{"compound": "K16Hg5Te8", "space_group": "No. 123", "system": "(001)-oriented surface", "method": "r²SCAN+rVV10", "remark": "may be polar", "surface energy σ [J/m^2]": 0.83}
{"compound": "LiSbO3", "space_group": "R3c", "method": "HSE", "computed band gap Eg [eV]": 3.78}
{"compound": "stannite Cu2ZnSiSe4", "method": "HSE", "computed band gap Eg [eV]": 1.57, "measured": "Cu2ZnSiSe4 (wurtz-stannite, Pmn21): band gap = 2.2 eV (indirect, E parallel to c, extrapolated to 0 K)"}
{"compound": "GeMoO4", "space_group": "No. 65", "system": "(100)-oriented surface", "method": "r²SCAN+U", "surface energy σ [J/m^2]": 1.18}
{"compound": "Cu2Cd5InS8", "space_group": "P-42m", "system": "(110) surface, slab: large", "method": "RPBE", "H adsorption energy (RPBE) [eV]": -0.79, "RPBE adsorption energy of OH [eV]": 0.75, "ΔE_H* − ΔE_OH* from RPBE [eV]": -1.54}
{"compound": "FePt", "space_group": "No. 141", "system": "(111)-oriented surface", "method": "r²SCAN", "surface energy σ [J/m^2]": 1.96}
{"compound": "Mn9Fe11Ge12", "space_group": "Amm2", "method": "r²SCAN", "maximum atomic magnetic moment μ_max [Bohr magnetons]": 3.47, "magnetization [T]": 1.49, "unsigned degree of spin polarisation at EF [%]": 32, "FM stabilisation energy against the most favourable competing order [meV per magnetic atom]": 13}
{"compound": "Na4CuAgAs2", "space_group": "No. 12", "method": "r²SCAN+rVV10", "computed band gap Eg [eV]": 0.96}